Simulation summary

We ran DFT-r2SCAN on InBi in P63mc (remark: doubtful: it includes the strain energy of another functional's geometry) and found that its energy relative to the Immm structure is -80.50 meV/atom.

When cubic CLi in F-43m is calculated with PET-OMat-S (machine-learned potential), the energy relative to the Immm structure is 2394 meV/atom.

We ran rSCAN on Ag8S in F-43m (remark: doubtful: it includes the strain energy of another functional's geometry) and found that its energy relative to the Immm structure is 107.1 meV/atom.